Simulation summary

PET-OMAD-S (machine-learned potential) gives TiNbCN (space group I$\bar{4}$m2) a transverse speed of sound in a polycrystal of 4.967 km/s and an elastic Debye temperature of 754.8 K. vdW-DF2 gives MnSiSb$_2$ (space group P3m1) (remark: doubtful: it includes the strain energy of another functional's geometry) a formation energy of 0.47 eV per atom. DFT-PBE gives a (11$\bar{2}$0)-oriented surface of ordered Si$_{0.5}$Ge$_{0.25}$Sn$_{0.25}$ (space group R3m) (8.3 Å layer with hydrogen surface passivation) an electron affinity of 3.40 eV. LAK predicts that Hf$_3$CN$_2$ (space group Immm) (remark: doubtful: it includes the strain energy of another functional's geometry) has a formation energy of -1.64 eV per atom. DFT-r2SCAN gives a neutral Hf vacancy in Hf3InN4 (space group Pm-3m) (64-atom cell, from the pure elements) a formation energy of 0.84 eV. DFT-PBEsol predicts that the (11-20) surface of Pb4SnSe5 (space group R-3m) (6.4 Å film) has a mean distance to the nearest neighbour of 2.811 Å, a distance between the film's outermost nuclei of 4.276 Å and a shortest distance between two atoms of 2.665 Å. vdW-DF2 gives a neutral zinc vacancy in zinc metasilicate (space group C2/m) (calculated in a cell of 30 atoms) a largest spin moment on one atom of 0.311 μB. r2SCAN+rVV10 gives a sheet of 4H-SnS2 (space group P63mc) (2 layers) an ionization potential of 7.03 eV. As measured, SnS2 (P-3m1) has an ionisation energy of 6.44 eV (single crystal, 300 K, slight surface contamination, possible band bending, XPS). PBE0@PBE gives boron nitride (space group Fmm2) a computed widest gap near the Fermi level of 5.394 eV and a computed gap between filled and empty levels of 5.394 eV. Experimentally, BN (hexagonal, P63/mmc) has a band gap of 6.5 eV (approximate value). DFT-PBE predicts that K2MgH2F2 (space group I4/mmm) (remark: doubtful: it includes the strain energy of another functional's geometry) has a formation energy of -1.67 eV per atom. DFT-PBEsol gives a chromium-for-tungsten substitution (next to 4 Mo and 4 W) in W$_3$Mo$_4$ (space group R3m) (on 1 of 12 sublattice sites) a density of states within about 0.4 eV of the Fermi level of 0.584 states/eV per atom. DFT-r2SCAN gives a neutral Mo-on-W antisite (site 2 of 2) in W2MoN3 (space group Amm2) (30-atom cell) a density of states within about 0.4 eV of the Fermi level of 0.528 states/eV per atom. PBEsol+D3(BJ) gives a (11$\bar{2}$0)-oriented surface of CdInAlO$_4$ (space group R3m) (5.0 Å thin film) an ionization potential of 5.55 eV. DFT-PBE gives NbHfPb$_{2}$O$_{6}$ (space group P4/mmm) a lattice constant a of 4.120 Å, a lattice constant c of 8.234 Å, a density of 9.287 g/cm³, a mean distance to the nearest neighbour of 2.218 Å and a mean distance from Nb to its 6 nearest neighbours of 2.047 Å. LAK predicts that Nb8Ni2SnSi (space group P422) has a density of states within about 0.4 eV of the Fermi level of 0.743 states/eV per atom. revPBE gives Al2PAs (space group Pm) a computed widest gap near the Fermi level of 1.380 eV and a computed gap between filled and empty levels of 1.380 eV. DFT (LDA) predicts that the (110) surface of B2 PtAl (space group Pm-3m) (10.9 Å film) (remark: doubtful: it includes the strain energy of another functional's geometry) has a surface energy of 1.33 J/m². DFT (LDA) predicts that a (110)-oriented surface of 3C-aluminium nitride (9.2 Å thin film) has an ionization potential of 5.91 eV. In the lab, AlN (P63mc) shows an ionisation energy of 9.5 eV (air-exposed epitaxial film, unchanged after sputter and anneal, synchrotron ARUPS). CHGNet 0.3.0 (machine-learned potential) gives Ta$_2$NbVO$_{10}$ (space group Pm) a volume of 13.9 Å³ per atom. r2SCAN+rVV10 gives an iodine-for-sulfur substitution in O3-type sodium thiochromite (space group R$\bar{3}$m) (on 1 of 14 sublattice sites) a computed widest gap near the Fermi level of 1.394 eV and a computed gap between filled and empty levels of 0.000 eV. GFN1-xTB (tight binding) predicts that HfTi$_5$N$_6$ (space group P2/m) has a bulk modulus of 222 GPa. vdW-DF-C09 predicts that Zn$_6$S$_2$Se$_3$Te (space group P3m1) has a computed widest gap near the Fermi level of 0.435 eV and a computed gap between filled and empty levels of 0.435 eV. PET-OMat-S (machine-learned potential) gives ordered SnTe$_{0.25}$S$_{0.75}$ (space group Pm$\bar{3}$m) an elastic Debye temperature of 226.5 K. DFT-PBEsol gives a (11$\bar{2}$0)-oriented surface of magnesium silicon nitride (space group P3m1) (9.3 Å thin film) a surface energy of 0.95 J/m².